First-principles data

Calculations on Th(TeO3)2 [P21/c] with DFT-HSE06 yield a calculated band gap E<sub>g</sub> of 5.03 eV. With DFT-r2SCAN, we obtain for tetragonal La<sub>2</sub>MgSb<sub>2</sub> [I4/mmm] an enthalpy of formation of -1.17 eV per atom. With r2SCAN+rVV10, we obtain for the (001) surface plane of tetragonal samarium oxide iodide [P4/nmm] (remark: 4f levels left out) a semi-local DFT electron affinity (EA) of 2.62 eV and an ionization potential (semilocal DFT) of 6.57 eV. With r2SCANh, we obtain for rhombohedral ordered ScW<sub>0.9375</sub>Mo<sub>0.0625</sub>N<sub>3</sub> [R3] a calculated band gap E<sub>g</sub> of 2.43 eV. With r2SCAN+rVV10, we obtain for the (001) surface plane of tetragonal Hg<sub>3</sub>BeSe<sub>4</sub> [I-42m] a semi-local DFT electron affinity (EA) of 5.07 eV and an ionization potential (semilocal DFT) of 5.36 eV. Calculations on Cd4ZnS5 [I-4] with G0W0@r2SCAN (with r2SCAN's spin-orbit coupling added) yield a calculated direct QP gap (G₀W₀+SOC) of 2.52 eV and a calculated ΔE<sub>g</sub> (direct minus fundamental, SOC-corrected G0W0) of 0.00 eV. Calculations on Mn2Ga2Si [P-3m1] with DFT-r2SCAN (remark: the magnetic order is undecided) yield a net magnetization of 0.95 μB/atom. With DFT-r2SCAN, we obtain for La2GdO3 [P-3m1] a net magnetization of 0.00 μB/atom. With r2SCANh, we obtain for Al35SiAs18P18 [Pm] a net magnetization of 0.00 μB/atom. Calculations on orthorhombic GdB [Cmcm] with r2SCAN+rVV10 yield an exfoliation energy normalised by in-plane area of 114.9 meV/Å² and an exfoliation energy E<sub>exf</sub> (dispersion term omitted) of 98.01 meV/Å². Calculations on tetragonal NbPd<sub>6</sub>Al [P4/mmm] with DFT-r2SCAN yield a net magnetization of 0.00 μB/atom. Calculations on a V<sub>S</sub><sup>0</sup> center in monoclinic Li<sub>2</sub>Pb<sub>2</sub>S<sub>3</sub> [C2/m] with HSE06+D3 yield a total magnetic moment change ΔM upon vacancy formation of 0.00 μ_B. Calculations on Pb5Zr4TiO15 [Cm] with DFT-HSE06 yield a bandgap calculated with spin–orbit coupling (SOC) of 3.75 eV. With DFT-r2SCAN, we obtain for orthorhombic Fe<sub>3</sub>Ni<sub>6</sub>Ga [Cmmm] an enthalpy of formation of -0.15 eV per atom. With vdW-DF-cx, we obtain for 1T-tantalum(IV) sulfide a calculated band gap E<sub>g</sub> of 0.00 eV. With DFT-HSE06, we obtain for orthorhombic Ra<sub>2</sub>Y<sub>2</sub>O<sub>5</sub> [Pbam] a calculated band gap E<sub>g</sub> of 4.08 eV. With r2SCAN+rVV10, we obtain for monoclinic Cu<sub>2</sub>ZnSiTeS<sub>3</sub> [Cm] a shear modulus μ of 34 GPa and a Young's modulus (Y) of 90 GPa. With DFT-r2SCAN, we obtain for the (101) surface of Fe5Co6Al [Immm] a surface formation energy of 2.89 J m⁻². Calculations on cubic LiPd<sub>7</sub> [Fm-3m] with DFT-r2SCAN yield a D<sub>calc</sub> of 10.70 g/cm^3, an energy relative to competing phases of -18 meV per atom, a cohesive energy (E<sub>coh</sub>) of 3.95 eV per atom and a total DOS at the Fermi energy of 1.12 per eV per atom. With r2SCAN+rVV10, we obtain for the (11-20) surface of 4H-SiC [P63mc] a semi-local DFT electron affinity (EA) of 3.54 eV and an ionization potential (semilocal DFT) of 6.11 eV. Experiment gives SiC (4H, P63mc) an electron affinity of 3.7 eV (approximate). Experiment gives SiC (phase not stated) an ionisation energy of 6.46 eV (p-type; sum of electron affinity and band gap). With DFT-r2SCAN, we obtain for RbCuTe3 [P-1] a net magnetization of 0.00 μB/atom. Calculations on rhombohedral V<sub>5</sub>Al<sub>2</sub>C<sub>3</sub> [R-3m] with linear response in LDA yield a highest Stoner factor of 0.58. Calculations on LaWBO6 [P21] with DFT-HSE06 yield a calculated band gap E<sub>g</sub> of 5.43 eV. Calculations on the (101) surface plane of tetragonal CaZn<sub>2</sub>Si<sub>2</sub> [I4/mmm] with r2SCAN+rVV10 yield a work function of 2.93 eV.